Simulation summary

| Formula | Case | Method | Result |
|---|---|---|---|
| second intermediate in the aqueous cleavage of the Ti-O bond of Ti(OSiH3)2(OH)-OSiH3 (a cluster model of a silicate of Ti) by HF with H3O⁺ | 3 further explicit waters, etchant at 1 mol/L, its parts already together, a path on which the metal first binds the new group; at this point: with the bond whole and a new group other than water on the metal | B3LYP-D4/C-PCM | Ti–O distance to the leaving group 2.113 angstrom; titanium–fluorine distance in the new bond 1.817 angstrom; entering group–reaction centre–leaving group bond angle 166 deg |
| second reaction intermediate for cleaving the Ti–O bond of Ti(OH)3–OTi(OH)3 (a cluster representing TiO2) with HF2⁻ and NH4⁺ in water | 3 further explicit waters, etchant at 1 mol/L, its parts already together, a path on which the metal first binds the new group; at this point: with the bond whole and a new group other than water on the metal | B3LYP-D4/C-PCM | Ti–O distance to the leaving group 1.757 angstrom |
| fifth transition state in the aqueous cleavage of the Ti-O bond of Ti(OH)3-OSi(OH)3 (a cluster model of a silicate of Ti) by H2O2 (keeping its O-O bond) | 3 further explicit waters, etchant at 1 mol/L, a path on which the metal first binds the new group; at this point: Ti-O breaks | B3LYP-D4/C-PCM | Ti–O distance to the leaving group 2.593 angstrom; imaginary frequency magnitude 52 cm-1 |